DFT results

| Compound | Space group | Case | Functional | Result |
|---|---|---|---|---|
| MoB3 | R-3m, No. 166 | +2.4% biaxial strain in the (0001) plane | PBEsol | density of states within about 0.2 eV of the Fermi level 0.120 states/eV per atom; energy relative to the unstrained cell 18.86 meV/atom; mean in-plane stress, positive in tension 13.48 GPa |
| Ta2Mo3C2N3 | P3m1 | - | r²SCAN | density of states within about 0.2 eV of the Fermi level 0.197 states/eV per atom |
| Pt2ZrGe3 | Pm, No. 6 | - | r²SCAN | density of states within about 0.2 eV of the Fermi level 0.513 states/eV per atom; Drude plasma energy (mean over directions) 3.299 eV; resistivity times mean free path, ρλ (mean over directions) 19.51 10⁻¹⁶ Ω m² |
| Ir2In2B | Immm | at 4.5 GPa | LDA | density of states within about 0.2 eV of the Fermi level 0.310 states/eV per atom |